First-principles data

Q: What does DFT-PBE give for a thin (111)-oriented layer of TiPt3 (with a thickness of about 9 Å)?
A: The D(E) averaged from about 0.2 eV below to about 0.2 eV above E_F is 0.498 states/eV per atom.

Task: estimate the DFT-PBEsol result for a thin (001)-oriented layer of molybdenum (t ≈ 11 Å, outermost Mo atoms replaced with W).
Answer: D(E) averaged from about 0.2 eV below to about 0.2 eV above E_F 0.938 states/eV per atom

Q: What does DFT-r2SCAN give for elemental manganese in Fm-3m (remark: doubtful)?
A: The D(E) averaged from about 0.2 eV below to about 0.2 eV above E_F is 1.324 states/eV per atom and the Fermi velocity averaged over the Fermi surface is 4.231 10⁵ m/s.

Q: What does DFT-PBE give for MnSTe (100) in Pca21 (slab thickness = 5.9 Å) (remark: doubtful)?
A: The D(E) averaged from about 0.2 eV below to about 0.2 eV above E_F is 0.358 states/eV per atom and the spin polarization ratio near the Fermi energy is -17.46 %.

Task: estimate the DFT-PBE result for SrAg4As2 in R-3m.
Answer: D(E) averaged from about 0.2 eV below to about 0.2 eV above E_F 0.104 states/eV per atom

Q: What does DFT-PBEsol give for the (010) surface of PdAuSn8 in C222 (11.6 Å film) (remark: doubtful)?
A: The D(E) averaged from about 0.2 eV below to about 0.2 eV above E_F is 0.451 states/eV per atom.

Q: What does DFT-PBEsol give for TiReSi (10-10) in P-62m (slab thickness = 19.5 Å)?
A: The D(E) averaged from about 0.2 eV below to about 0.2 eV above E_F is 0.471 states/eV per atom.

Q: What does DFT-PBEsol give for Mg2Ag (001) in I4/mmm (slab thickness = 5.0 Å) (remark: doubtful: the k-mesh, or the interpolation on it, may be too coarse)?
A: The D(E) averaged from about 0.2 eV below to about 0.2 eV above E_F is 0.447 states/eV per atom.

Q: What does DFT-PBEsol give for rocksalt columbium carbide (001) (slab thickness = 11.1 Å)?
A: The D(E) averaged from about 0.2 eV below to about 0.2 eV above E_F is 0.360 states/eV per atom.

Task: estimate the DFT-PBE result for TiNiSi4 (11-20) in R-3m (slab thickness = 7.3 Å).
Answer: D(E) averaged from about 0.2 eV below to about 0.2 eV above E_F 0.488 states/eV per atom

Q: What does DFT-r2SCAN give for PdSn4 (001) in Ccce (slab thickness = 9.6 Å)?
A: The D(E) averaged from about 0.2 eV below to about 0.2 eV above E_F is 0.444 states/eV per atom.

Q: What does DFT-PBEsol give for rocksalt scandium monophosphide (001) (slab thickness = 5.3 Å) (remark: doubtful)?
A: The D(E) averaged from about 0.2 eV below to about 0.2 eV above E_F is 0.080 states/eV per atom.